First-principles data

PBEsol gives CdCu4O5 in Cm a mean bond length between the Cu site and its 4 nearest neighbours of 1.938 Å. PBE gives Cu$_{2}$CdZnO$_{4}$ (copper cadmium zinc oxide) in Cm, monoclinic a mean bond length between the Cu site and its 4 nearest neighbours of 2.002 Å. PBE predicts that MgCu$_{3}$O$_{4}$ (magnesium copper oxide) in Cm, monoclinic has a mean bond length between the Cu site and its 4 nearest neighbours of 1.975 Å. PBE gives Mg$_{4}$CuBi$_{2}$Sb$_{3}$ (magnesium copper bismuth antimonide) in Pm, monoclinic a mean bond length between the Cu site and its 4 nearest neighbours of 2.626 Å.